DFT results

According to ωB97M-V//r²SCAN+rVV10, the reaction Hf(CH3COO)3* + F* → Hf vacancy + HfF(CH3COO)3(g) at a top Hf atom (originally bonded to already come out onto the surface, 6.3 Å from its site, and has 6 F) on fluorine-terminated m-HfO₂(1̄11) with a F surface density of 18.3 nm⁻² (in a rebuilt form of the surface, 1.31 nm² cell) (remark: not checked against measurements; includes a rearrangement of the surface; the surface has many rebuilt forms, and lower ones may exist; the surface is metastable, as it has a lower form) has a desorption energy of the etch product of 4.62 eV.
At the rev-vdW-DF2//r²SCAN+rVV10 level, the reaction Al(C2H5)2* + F* → Al vacancy + AlF(C2H5)2(g) at a top Al atom (originally bonded to 3 O and 3 F) on fluorinated α-Al2O3(0001), with 15.3 F per nm² (1.37 nm² cell) (remark: not checked against measurements) shows a desorption energy of the etch product of 1.28 eV.
According to RPBE//r²SCAN+rVV10, the reaction Al* + 3 F* → Al vacancy + AlF3(g) at a top Al atom (originally bonded to 5 F) on amorphous AlF3 (1.39 nm² cell) (remark: not checked against measurements; one site of one small amorphous model) has a desorption energy of the etch product of 2.43 eV.